First-principles data

At the harmonic transition-state theory on optB88-vdW//rev-vdW-DF2 level, the surface step Ir(CH₂CHCHCH₂)* + O* → Ir* + CH₂CHCH(CH₂)O* on the Ir(100) surface (remark: the same calculation in rev-vdW-DF2 missed its lab check on barriers; the saddle is only one stage's, and another may be higher; DFT didn't follow the whole path) shows a log₁₀(k1/s⁻¹), forward step, per site with θ = 1 for each adsorbed reactant, T = 200 °C of -6.3, a log₁₀(k1/s⁻¹), forward step, per site with θ = 1 for each adsorbed reactant, T = 300 °C of -3.1, a log₁₀(k1/s⁻¹), forward step, per site with θ = 1 for each adsorbed reactant, T = 400 °C of -0.9 and a log10 of the reverse rate coefficient in s⁻¹ per surface site at 300 °C, for unit coverages of the reacting species of 2.8.
At the harmonic transition-state theory on r²SCAN+rVV10//rev-vdW-DF2 level, the reaction Ni(CH2CHCH2)(Cp)* → Ni(CH2CHCH)(Cp)* + H* on Al-terminated NiAl(100) (remark: the same calculation in rev-vdW-DF2 missed its lab check on barriers; the barrier may be too low, as DFT didn't follow the whole path) shows a log10 k_fwd (s⁻¹) at 200 °C of 4.0, a log10 k_fwd (s⁻¹) at 300 °C of 5.5, a log10 k_fwd (s⁻¹) at 400 °C of 6.6, a log10 of the reverse rate coefficient in s⁻¹ per surface site at 300 °C, for unit coverages of the reacting species of 1.8 and a log10 of the fraction of gas-phase collisions with the surface that lead to reaction at 300 °C of 0.0.
At the harmonic transition-state theory on RPBE//rev-vdW-DF2 level, the reaction Ni(iPr-amd)2* + H* → Ni(iPr-amd)* + HiPr-amd* on Ni/Si-terminated NiSi(010) (axes b < a < c) (HiPr-amd: N,N'-diisopropylacetamidine, iPr-amd: N,N'-diisopropylacetamidinate) (remark: the surface itself rearranges; the barrier may be far too high, as the path may not begin at the reactant's lowest pose; may include a sideways shift of the top layer, which this method favours; only an estimate, as no saddle converged) shows a log₁₀(k1/s⁻¹), forward step, per site with θ = 1 for each adsorbed reactant, T = 200 °C of -9.9, a log₁₀(k1/s⁻¹), forward step, per site with θ = 1 for each adsorbed reactant, T = 300 °C of -5.9 and a log₁₀(k1/s⁻¹), forward step, per site with θ = 1 for each adsorbed reactant, T = 400 °C of -3.1.
At the harmonic transition-state theory on RPBE//rev-vdW-DF2 level, the reaction (CH3)3CNH2* → CH3C(CH2)(CH3)NH2* + H* on Rh(111) precovered with 1.3 hfac per nm² (1.57 nm² cell, hfac: hexafluoroacetylacetonate) (remark: may be too fast, as any rise to the separated fragments isn't counted) shows a log10 k_fwd (s⁻¹) at 200 °C of 6.7, a log10 k_fwd (s⁻¹) at 300 °C of 7.8 and a log10 k_fwd (s⁻¹) at 400 °C of 8.7.
At the harmonic transition-state theory on RPBE//rev-vdW-DF2 level, the surface step RuCl₄* + H* → RuCl₃* + HCl* on the Al/Ru-terminated (110) face of RuAl (remark: only an estimate, as no saddle converged) shows a log₁₀(k1/s⁻¹), forward step, per site with θ = 1 for each adsorbed reactant, T = 200 °C of -8.6, a log₁₀(k1/s⁻¹), forward step, per site with θ = 1 for each adsorbed reactant, T = 300 °C of -4.3, a log₁₀(k1/s⁻¹), forward step, per site with θ = 1 for each adsorbed reactant, T = 400 °C of -1.3 and a log10 of the reverse rate coefficient in s⁻¹ per surface site at 300 °C, for unit coverages of the reacting species of 10.6.
According to harmonic transition-state theory on rev-vdW-DF2, the surface reaction CH₃CC_ads → CH₂CC_ads + H_ads on Ti₅Si₃(0001), Si/Ti termination (remark: this method missed its lab check on barriers; the program warned about an electronic state) has a log10 k_fwd (s⁻¹) at 200 °C of -1.2, a log10 k_fwd (s⁻¹) at 300 °C of 1.2, a log10 k_fwd (s⁻¹) at 400 °C of 2.9 and a log10 of the reverse rate coefficient in s⁻¹ per surface site at 300 °C, for unit coverages of the reacting species of -0.9.
At the harmonic transition-state theory on RPBE//rev-vdW-DF2 level, the reaction ZrCp2Cl2* → Zr(cyclo[CCHCHCHCH])CpCl2* + H* on Si-terminated ZrSi2(021) (axes c < a < b) (remark: the barrier may be far too high, as the path may not begin at the reactant's lowest pose; the reactant is unbound in this method, so this means little) shows a log10 k_fwd (s⁻¹) at 200 °C of 0.9, a log10 k_fwd (s⁻¹) at 300 °C of 2.9 and a log10 k_fwd (s⁻¹) at 400 °C of 4.3.
At the harmonic transition-state theory on rev-vdW-DF2 level, the dissociation of adsorbed MoCl₄ into adsorbed MoCl₃ and Cl on CO-precovered Mo(321) (7.2 CO per nm²) (1.11 nm² cell) (remark: this method missed its lab check on clean surfaces' barriers; the layer rearranges into a higher form than its reference, and a lower one may exist; only an estimate, as no saddle converged; may be too fast, as any rise to the separated fragments isn't counted; further bonds break past the saddle) shows a log10 k_fwd (s⁻¹) at 200 °C of 5.8, a log10 k_fwd (s⁻¹) at 300 °C of 7.0, a log10 k_fwd (s⁻¹) at 400 °C of 7.9 and a log10(sr) at 300 °C, with sr the reactive sticking coefficient without blocking by the layer of 0.0.
According to harmonic transition-state theory on r²SCAN+rVV10//rev-vdW-DF2, the surface step Al(N(CH₃)₂)3* + CuI* → Al(N(CH₃)₂)3I* + Cu* at θ-CuAl₂ (101), Al/Cu termination (remark: the same calculation in rev-vdW-DF2 missed its lab check on barriers; the path may rise further; only an estimate, as no saddle converged) has a log₁₀(k1/s⁻¹), forward step, per site with θ = 1 for each adsorbed reactant, T = 200 °C of -3.9, a log₁₀(k1/s⁻¹), forward step, per site with θ = 1 for each adsorbed reactant, T = 300 °C of -1.2, a log₁₀(k1/s⁻¹), forward step, per site with θ = 1 for each adsorbed reactant, T = 400 °C of 0.6 and a log10 of the reverse rate coefficient in s⁻¹ per surface site at 300 °C, for unit coverages of the reacting species of 4.3.
At the harmonic transition-state theory on optB88-vdW//rev-vdW-DF2 level, the reaction CH2C(CH2)NC* → CH2CCH2* + CN* on Ni-terminated δ-Ni2Si(100) (axes b < a < c) precovered with 7.6 Si per nm² (1.05 nm² cell) (remark: the same calculation in rev-vdW-DF2 missed its lab check on clean surfaces' barriers; the barrier may be too high, as the path starts above the reactants' lowest state) shows a log10 k_fwd (s⁻¹) at 200 °C of 0.3, a log10 k_fwd (s⁻¹) at 300 °C of 2.7, a log10 k_fwd (s⁻¹) at 400 °C of 4.3 and a log10 of the reverse rate coefficient in s⁻¹ per surface site at 300 °C, for unit coverages of the reacting species of 4.0.
According to harmonic transition-state theory on optB88-vdW//rev-vdW-DF2, the splitting of adsorbed SiHCl₃ into adsorbed SiCl₃ and one hydrogen adatom on Si-terminated NbSi₂(101̄2) with silicon predeposited at an areal density of 13.7 atoms/nm² (1.53 nm² cell) (remark: the same calculation in rev-vdW-DF2 missed its lab check on clean surfaces' barriers; the layer has a lower arrangement that the search missed; the surface itself rearranges; may be too fast, as any rise to the separated fragments isn't counted) has a log10 k_fwd (s⁻¹) at 200 °C of 5.8, a log10 k_fwd (s⁻¹) at 300 °C of 6.9, a log10 k_fwd (s⁻¹) at 400 °C of 7.7 and a log10 of the fraction of gas-phase collisions with the surface that lead to reaction at 300 °C of -4.1.
According to harmonic transition-state theory on rev-vdW-DF2, the Si₂Cl₆* → SiCl₂SiCl₃* + Cl* step on PtSi(011) with Si termination, axes b < a < c, and 5.1 F per nm² preadsorbed (1.58 nm² cell) (remark: this method missed its lab check on clean surfaces' barriers; the layer rearranges into a higher form than its reference, and a lower one may exist; may be too fast, as any rise to the separated fragments isn't counted) has a log10 k_fwd (s⁻¹) at 200 °C of -17.7, a log10 k_fwd (s⁻¹) at 300 °C of -12.5, a log10 k_fwd (s⁻¹) at 400 °C of -8.8 and a log10(sr) at 300 °C, with sr the reactive sticking coefficient without blocking by the layer of -26.3.
According to harmonic transition-state theory on r²SCAN+rVV10//rev-vdW-DF2, the SiCl₂SiCl₃–Cl bond-breaking step Si₂Cl₆* → SiCl₂SiCl₃* + Cl* on Si-terminated Mo₃Si(110) with 3.0 PF₃ nm⁻² preadsorbed (1.35 nm² cell) (remark: the same calculation in rev-vdW-DF2 missed its lab check on clean surfaces' barriers; the layer rearranges into a higher form than its reference, and a lower one may exist; may be too fast, as any rise to the separated fragments isn't counted) has a log10 k_fwd (s⁻¹) at 200 °C of 6.8, a log10 k_fwd (s⁻¹) at 300 °C of 7.6 and a log10 k_fwd (s⁻¹) at 400 °C of 8.2.
At the harmonic transition-state theory on r²SCAN+rVV10//rev-vdW-DF2 level, cyclo[CCHCHCHCHCH]* + * → cyclo[CCCHCHCHCH]* + H* on Si/Ti-terminated TiSi₂(131) in the C54 structure, Miller indices referred to axes with a < b < c (remark: the same calculation in rev-vdW-DF2 missed its lab check on barriers) shows a log10 k_fwd (s⁻¹) at 200 °C of 5.1, a log10 k_fwd (s⁻¹) at 300 °C of 6.5, a log10 k_fwd (s⁻¹) at 400 °C of 7.5 and a log10 of the reverse rate coefficient in s⁻¹ per surface site at 300 °C, for unit coverages of the reacting species of 7.0.
According to harmonic transition-state theory on optB88-vdW//rev-vdW-DF2, the reaction CH3OH* → CH3* + OH* on Ru(0001) precovered with 2.9 tmm per nm² (1.02 nm² cell, tmm: trimethylenemethane) (remark: the same calculation in rev-vdW-DF2 missed its lab check on clean surfaces' barriers; a lower path, on which other bonds change too, may exist; only an estimate, as no saddle converged) has a log10 k_fwd (s⁻¹) at 200 °C of -8.3, a log10 k_fwd (s⁻¹) at 300 °C of -5.0, a log10 k_fwd (s⁻¹) at 400 °C of -2.6, a log10 of the reverse rate coefficient in s⁻¹ per surface site at 300 °C, for unit coverages of the reacting species of -6.9 and a log10(sr) at 300 °C, with sr the reactive sticking coefficient without blocking by the layer of -17.2.
According to harmonic transition-state theory on RPBE//rev-vdW-DF2, HBr* scission into Br* + H* over mixed Mo/Si-terminated MoSi₂(110) in its tetragonal structure (remark: the saddle is mainly another motion than the bond's breaking) has a log10 k_fwd (s⁻¹) at 200 °C of 12.7, a log10 k_fwd (s⁻¹) at 300 °C of 12.8, a log10 k_fwd (s⁻¹) at 400 °C of 12.8, a log10 of the reverse rate coefficient in s⁻¹ per surface site at 300 °C, for unit coverages of the reacting species of 2.2 and a log10 of the fraction of gas-phase collisions with the surface that lead to reaction at 300 °C of -1.3.